{"formula": "layer of atomic N on the Ru(0001) surface", "case": "10.5 N atoms/nm²", "xc": "RPBE on rescaled rev-vdW-DF2 geometries", "remark": "the same calculation in rev-vdW-DF2 missed its lab check on pure metals; metastable, as a structure with two adatoms bonded lies lower", "mean adsorption energy per N atom (N taken from gaseous NH3 minus 3/2 H2, negative if exothermic) [eV]": 0.84}
{"formula": "4H-silicon carbide", "case": "B(Si)-B(Si) associate, 4H polytype, charge 0, on the Si site with 4 C at 1.89 to 1.90 Å, atom: B with 3 C at 1.63 to 1.64 Å, part of the defect", "xc": "PBEsol ΔSCF on r2SCAN geometries", "remark": "such values missed their lab check, which had only other elements", "B 1s BE shift referenced to the boron-on-silicon defect with charge -1 [eV]": 0.75}
{"formula": "pseudomorphic Ni on Ir(100)", "case": "2 monolayers", "xc": "r2SCAN+rVV10", "work function (WF) [eV]": 4.77, "minimum first-layer–substrate Ir distance [Å]": 2.60, "Bader charge per atom in the first layer [e]": 0.13, "top-layer spin magnetic moment per atom (Hirshfeld, absolute value) [μB]": 0.89, "d-band center (ε_d) of the topmost layer relative to E_F [eV]": -1.52}
{"formula": "a-InGaZnO (In:Ga:Zn = 5:1:6)", "case": "In atom (with a share of the trapped electrons; neighbours O at 2.08, 2.16 and 2.19 Å; H at 2.24 Å; nearest metal Zn at 2.56 Å; 1.97 Å from the defect) at an O vacancy holding one H (charge -1; as H on metal; the missing O was bonded to 2 In and 2 Zn; nearest metals Zn at 1.8 Å, In at 2.0 Å, Zn at 2.3 Å, In at 2.7 Å and In at 3.7 Å)", "xc": "r2SCAN", "remark": "a learned potential made the glass; it may ionize in a larger cell; metals trap two of the electrons, and in HSE06 such forms are almost never as stable as charge +1", "increase in s-electron count within the atomic sphere relative to the same atom without the defect": 0.12}
{"formula": "low-density amorphous structure of InGaZnO4 at 5.53 grams per cubic centimetre", "case": "Zn atom (bonded to 4 O; 2.78 Å from the defect) at an O vacancy (charge +2; the missing O was bonded to 1 In, 1 Ga and 1 Zn; nearest metals Ga at 1.8 Å, Zn at 1.8 Å, In at 2.2 Å, Zn at 2.8 Å and Zn at 3.3 Å)", "xc": "LAK on r2SCAN geometries", "remark": "such values missed their lab check; a learned potential made the glass", "⁶⁷Zn quadrupolar coupling constant C_Q [MHz]": -26.5}
{"formula": "gaseous TeF5⁻", "case": "singlet, anion of: tellurium pentafluoride", "xc": "ωB97X-D3(BJ)", "Te Hirshfeld charge [e]": 0.59, "lowest Hirshfeld partial charge on any F atom [e]": -0.34, "maximum F partial atomic charge (Hirshfeld) [e]": -0.24}
{"formula": "iridium", "sg": "Fm-3m", "case": "in tension along [110], other stresses relaxed", "xc": "r2SCAN", "remark": "past the first instability in r2SCAN", "transverse strain perpendicular to the loading direction and to [001] at 8.8% tensile strain [%]": -1.1, "transverse strain perpendicular to the loading direction and to [001] at 10% tensile strain [%]": -1.2, "transverse strain perpendicular to the loading direction and to [001] at 11.2% tensile strain [%]": -1.4, "transverse strain perpendicular to the loading direction and to [001] at 12.5% tensile strain [%]": -1.6}
{"formula": "tetragonal P42/nmc phase of ZrO2 with Gd (12.5% of cation sites) and Ce (6.25% of cation sites), charge-balanced by vacancies on 3.12% of the O sublattice", "case": "stress-free, one quasi-random Zr26Gd4Ce2O62 cell", "xc": "r2SCAN+rVV10", "remark": "not checked against measurements; the tetragonal cell is distorted, and is tetragonal only on average", "arithmetic mean of the Voigt and Reuss bulk moduli [GPa]": 186, "modulus of rigidity (Hill average) [GPa]": 67}
{"formula": "aqueous equilibrium [CeF5]²⁻ + F⁻ ⇌ [CeF6]³⁻", "xc": "LC-ωPBE-D3(BJ)/SMD//B3LYP-D4 with no outer waters", "remark": "the same calculation in ωB97M-V/SMD missed its lab check; the method's mean absolute error on like measurements is 8.8 log units", "log₁₀ K_bind (25 °C)": 4.4}
{"formula": "a-SiO2 with a surface OH coverage of 4.1 per nm²", "case": "RuO4 adsorbed on a full inhibitor layer of acetic acid (bound by AcOH + OH* → C2H3O2* + H2O; 3.4 per nm²), 1.45 nm² cell", "xc": "transition-state theory on r2SCAN+rVV10", "remark": "not checked against measurements; one patch of a glass that a learned potential made; the slab has a lower form; with estimated vibrations", "Arrhenius activation energy of molecular desorption at 250 °C [eV]": 0.49, "log10(A_des / s⁻¹) for molecular desorption at 250 °C": 15.4, "log10[k_des,mol (s⁻¹)] at 150 °C": 9.6, "log10[k_des,mol (s⁻¹)] at 250 °C": 10.7, "log10[k_des,mol (s⁻¹)] at 350 °C": 11.4}
{"formula": "H2O* + I* -> HI* + OH* step on the Si-terminated NiSi2(111) slab", "xc": "r2SCAN+rVV10//rev-vdW-DF2", "remark": "the same calculation in rev-vdW-DF2 missed its lab check; a lower minimum lies just before the saddle; no saddle was found on the path; the top lies below the separated reactants or products", "proposed-path barrier height with the reactants adsorbed far apart as the zero of energy [eV]": 0.23}
{"formula": "rock-salt titanium carbide", "sg": "Fm-3m", "case": "B(i), in the lowest form on its migration path", "xc": "PBEsol", "remark": "not checked against measurements", "defect relaxation volume [Å³]": 6.9}
{"formula": "gas-phase reaction CH3CH2OH + Si(O)(OSiH3)2 → Si(OH)(OSiH3)2(OCH2CH3)", "case": "second reactant: a molecular model of a silanone, which is an Si=O; surface modeled: silica", "xc": "ωB97X-D3(BJ)", "Hirshfeld charge of the reaction-site Si atom in the product [e]": 0.59}
{"formula": "gaseous Mg(SH)2", "case": "name: bis(sulfanyl)magnesium", "xc": "B2GP-PLYP-D3(BJ)//ωB97X-D3(BJ)", "remark": "not checked against measurements", "vertical IP [eV]": 9.61, "AIE [eV]": 9.26, "vertical EA [eV]": 0.31, "electron affinity E(optimized neutral) − E(optimized anion) [eV]": 0.90, "first VDE of the corresponding monoanion [eV]": 1.58}
{"formula": "YAG garnet", "case": "Ga(Y)", "xc": "HSE06", "remark": "a charge may not be stable", "most positive thermodynamically stable charge state [e]": 3}
{"formula": "reactant complex of the gas-phase ligand exchange Ir(MeCp)(cod) + AlH3 → IrH(cod) + AlH2(MeCp)", "case": "singlet; cod: 1,5-cyclooctadiene", "xc": "ωB97X-D3(BJ)", "entropy relative to the separated reactants at 298 K and 1 bar [J/(mol K)]": -168.8, "iridium–aluminum interatomic distance for the additional bond joining the reactants [Å]": 2.72, "Ir-Al MBO (additional reactant–reactant bond)": 0.39, "Hirshfeld charge of the first reactant fragment [e]": 0.40}